Formula	Symmetry	Case	Functional	Remark	Result
polar orthorhombic HfO₂ (space group 29) with cation-site Sr at 3.12% and compensating O vacancies on 1.56% of the O sublattice	-	biaxially strained (-2%) (111) film, single Hf₃₁SrO₆₃ SQS, coherent polarization reversal through the tetragonal structure	r²SCAN+rVV10	not checked against measurements; the tetragonal structure is distorted	ferroelectric switching barrier 62.7 meV per formula unit; ΔE(reversed − initial), same dopant site occupancy 42.6 meV per formula unit; Ps = ΔP/2 along the c axis 53.1 μC/cm²; spontaneous polarization in the film thickness direction 31.6 μC/cm²
slab of Si(001) with an otherwise unterminated 2×1 surface	-	band of the Ge-H stretch of GeH bonded to Ge and two Si (2 modes per cell) at the reacting site before the step H* + H* → H2(g) (at the two atoms of one dimer (Ge-H and Ge-H)), in-plane cell area of 2.4 nm²	PBEsol	not checked against measurements	absolute IR intensity A per cell (E-field perpendicular to the surface) 35 km/mol
gas-phase electron–IrH₂F collision process yielding the IrH₂⁺ fragment ion, a neutral F atom and 2 free electrons	-	-	B2GP-PLYP-D3(BJ)//ωB97X-D3(BJ)	not checked against measurements	minimum energy thermochemically required for the reaction at 0 K 12.78 eV
CH₃CC on Al/Ni-terminated NiAl(110) with 12.8 preadsorbed Al atoms/nm²	-	in-plane cell area 0.94 nm²	optB88-vdW//rev-vdW-DF2	the same calculation in rev-vdW-DF2 missed its lab check on clean surfaces	formation energy w.r.t. CH₄(g) + H₂(g) 3.74 eV; ΔΔE_ads vs. clean surface (positive = weaker binding) 0.24 eV
(2×2)-O/Ru(0001) (0.25 ML, hcp hollow)	-	C atom (bonded to 3 H and Si; one of 3 alike) of intact adsorbed SiMe3Cl, at a coverage of 0.99/nm²	PBEsol ΔSCF on r²SCAN+rVV10 geometries	not checked against measurements; at best metastable, as a reacted form is lower; the hole is probably overscreened in this small cell	chemical shift of the carbon 1s binding energy relative to C with 3 H and one Si as neighbours in chlorotrimethylsilane vapour, with the surface's pre-adsorption work function added -0.55 eV
H_i in amorphous InGaZnO₄	-	charge state +1, hydroxyl group, bonds O–Zn 2.08 Å, O–Ga 2.13 Å, O–In 2.18 Å, nearest H···O contact 2.32 Å	r2SCAN	a learned potential made the glass; this method's wavenumbers just missed their lab check	O-H stretching vibration wavenumber without anharmonic correction 3626 cm-1; bond length d(O-H) 0.974 Å; Bader charge of H 0.61 e
diamond (carbon)	-	substitutional iron dopant, neutral charge state	PBEsol (partly with r²SCAN force constants) + T-matrix and Boltzmann transport	the same calculation in r2SCAN missed its lab check; rough, as it's largely extrapolated to long waves; from a small supercell, whose images affect the defect strongly	κL at 300 K with 1 × 10²¹ defects/cm³ 196 W m-1 K-1
tetragonal-phase (P4mm) PbTiO₃(001) with RuO₂-terminated SrRuO₃(001) top and bottom contacts shorted together	-	17 cation planes thick, ending in PbO, cubic perovskite SrRuO3 strained to fit the film, abrupt single-domain model, with Ba in place of all the outermost cations at its top interface, polarized away from the top interface	r²SCAN+rVV10	not checked against measurements; a band edge is near the Fermi level in r2SCAN+rVV10, so carriers may spill into the film	normalized out-of-plane polarization P/P_bulk in the middle of the film 65 %
(001) silicon with a nitrided SiO₂ dielectric	-	Si atom (bonded to 4 O at 1.60 to 1.62 Å; 5.7 Å into the amorphous SiO2 from the interface) in a stack	r²SCAN ΔSCF on HSE06 geometries	atoms' shifts narrowly missed their lab check; one small model of the interface; the frozen core made Si's shifts 12% too large in test molecules; includes this model's interface dipole	Si 2p CLS vs. mean BE inside the Si 4.24 eV
clean W(110)	-	N atom (in C8H22MoN4; bonded to 2 C and Mo, and to W of the surface; N-C 1.45 to 1.47 Å, N-Mo 2.20 Å, N-surface W 2.12 Å) of reacted Mo(NMe2)4 (split into C8H22MoN4 (on W) and 2 × H (on W)), at a coverage of 0.88/nm²	PBEsol ΔSCF on r²SCAN+rVV10 geometries	its lab check passed, but had no case like this; other products may be lower	BE(N 1s) relative to the Fermi edge with single-line experimental calibration 398.88 eV
a-SiBCN (8 at.% H, Si28B24N54C8H10 supercell)	-	reaction Si-C + HBr → Si-Br + H-C of one molecule with one Si-C bond, one site picked for a low-lying TS, d(Si–C) = 1.93 Å, attacked Si bound to 3 N + 1 C, leaving C to 2 B + 2 Si, ∠Si–C–X = 95°, 112°, 129°	PBE0-D3(BJ) on r²SCAN+rVV10 geometries	the same calculation in r2SCAN+rVV10 missed its lab check on reaction energies; the glass is a bond-switching model; this glass's gap and easiest reactions may be those of defects	product-state energy with the free molecule plus empty glass as the zero of energy (negative = more stable) -0.63 eV
an isolated pair of neutral N and In atoms	-	lowest electronic state found, relative to the separate atoms	scalar-relativistic ωB97M-V	not checked against measurements	interatomic potential energy U(r) at r = 1.6 Å 1.465 eV; interatomic potential energy U(r) at r = 1.8 Å -0.936 eV; interatomic potential energy U(r) at r = 2 Å -1.615 eV
B2 PdAl	-	-	PBEsol	not checked against measurements	areal ballistic conductance for transport normal to the (001) plane 0.916 ×10¹⁵ S/m²; areal ballistic conductance for transport normal to the (110) plane 0.933 ×10¹⁵ S/m²; areal ballistic conductance for transport normal to the (111) plane 0.967 ×10¹⁵ S/m²; ballistic conductance per area, mean over all planes 0.935 ×10¹⁵ S/m²
gas-phase reaction ZnH(NH2) → ZnH + NH2	-	-	a collision-limit estimate on ωB97M-V//PBE0-D3(BJ)	not checked against measurements	log10 k∞ (s⁻¹), upper bound, 200 °C -22.3; log10 k∞ (s⁻¹), upper bound, 300 °C -15.4; log10 k∞ (s⁻¹), upper bound, 400 °C -10.6
pristine (001) facet of C54-type TiSi₂	-	C atom (in C8H21N2Si; bonded to 3 H and C; one of 6 alike) of reacted SiH2(NHtBu)2 (split into C8H21N2Si (on Si and Ti) and H (on Si)), at a coverage of 0.64/nm²	r²SCAN ΔSCF on r²SCAN+rVV10 geometries	not checked against measurements; the thin slab distorts; the surface is metastable, as it has a lower form; other products may be lower	initial-state part of the C 1s shift (relative to C bonded to 3 H and C in gaseous SiH2(NHtBu)2, after adding the adsorbate-free surface's work function) 0.72 eV
Cl⁻ + CClI₂⁺ ion-pair channel of gas-phase CCl₂I₂ under electron impact	-	-	B2GP-PLYP-D3(BJ)//ωB97X-D3(BJ)	not checked against measurements	minimum energy thermochemically required for the reaction at 0 K 6.80 eV
the gas-phase reaction CH3CHCHN(CH3)CH3 → HN(CH3)2 + CH3CCH	-	-	r²SCAN+rVV10//PBE0-D3(BJ)	not checked against measurements	molar reaction enthalpy at 298 K 160.9 kJ mol⁻¹
HI* → H* + I* on Mo(111)	-	-	r²SCAN+rVV10//rev-vdW-DF2	not checked against measurements	reaction energy for separately adsorbed reactants and products -2.67 eV
dissociation of adsorbed CH₃ into adsorbed CH₂ and H on Ni(111)	-	-	harmonic transition-state theory on rev-vdW-DF2	this method missed its lab check on barriers	log10 of the forward rate coefficient in s⁻¹ at 200 °C 7.6; log10 of the forward rate coefficient in s⁻¹ at 300 °C 8.6; log10 of the forward rate coefficient in s⁻¹ at 400 °C 9.3; log10 of the reverse rate constant in s⁻¹ at 300 °C, per site at unit coverages 8.0
hydroxylated m-ZrO₂(-111) with 4.5 bridging OH/nm²	-	bis(ethylcyclopentadienyl)ruthenium adsorbed on a full inhibitor layer of butylphosphonic acid (bound by BuPO3H2 + OH* → PC4H10O3* + H2O; 4.5 per nm²), less one molecule per cell,, A = 1.33 nm² per cell	ωB97M-V//r²SCAN+rVV10	not checked against measurements; the reference layer relaxed to a lower form	adsorption energy for molecular (undissociated) adsorption, negative if favorable -1.12 eV
amorphous Al₂O₃ with 7.2 OH/nm²	-	band of the O-H stretch of OH bonded to Al (one mode per cell) at the reacting site before the step O-H* + SiMe3(NMe2) → O-SiMe3* + HNMe2, in-plane cell area of 1.1 nm²	rev-vdW-DF2	one small patch, and a learned potential made the glass	d_avg of the bonds involved in the stretching mode 0.966 Å
TaOsTe4	Pmn21	r2SCAN structure, axes a < b < c	r2SCAN	without dispersion, so weakly bound layers or chains may lie too far apart	ρ₀λ product along a (constant mean free path approximation) 29.7 ×10⁻¹⁶ Ω m²; ρ₀λ product along b (constant mean free path approximation) 119 ×10⁻¹⁶ Ω m²; resistivity–mean free path product for transport along c, constant-λ approximation 290 ×10⁻¹⁶ Ω m²; resistivity times electron mean free path (same λ for all states, from the directional mean of the conductivity) 65.9 ×10⁻¹⁶ Ω m²
methylated amorphous SiO₂ with 2.8 × 10¹⁴ Si-CH₃/cm² and 1.4 × 10¹⁴ OH/cm² (SiOCH model)	-	reaction O-H* + SiMe2(C2H4CF3)(NMe2) → O-SiMe2(C2H4CF3)* + HNMe2 (SiMe2(C2H4CF3)(NMe2) = (dimethylamino)dimethyl(3,3,3-trifluoropropyl)silane), 10 Pa gas pressure, 1.45 nm² cell	transition-state theory on optB88-vdW//r²SCAN+rVV10	not checked against measurements; one patch of a glass that a learned potential made; the slab may have a lower form	kB T² d ln k_des/dT for the gaseous product at 250 °C 0.35 eV; log10(k_des/s⁻¹) of the gaseous product at 250 °C 12.0
Hf₀.₅Zr₀.₅O₂:Sb (12.5 cat%) in the monoclinic P21/c phase with compensating V_O on 3.12% of sites	-	fully relaxed, single Hf₁₄Zr₁₄Sb₄O₆₂ SQS	r²SCAN+rVV10	-	mean net Bader charge of Sb 1.99 e; mean net Bader charge of Hf 2.72 e; mean net Bader charge of Zr 2.69 e; mean net Bader charge of O -1.35 e